Crystal  Space group  System  Functional  Remark  m<sub>h</sub>* (harmonic average over directions) [m0]
AlGaLa<sub>2</sub>O<sub>6</sub>  R-3, rhombohedral  constrained to the In<sub>2</sub>GaAlO<sub>6</sub> lattice  PBEsol  -  1.160
Ag<sub>2</sub>BaO<sub>2</sub>  I4<sub>1</sub>/amd, tetragonal  -  PBEsol  doubtful: the differences between the cells may be largely numerical noise or rounding  0.563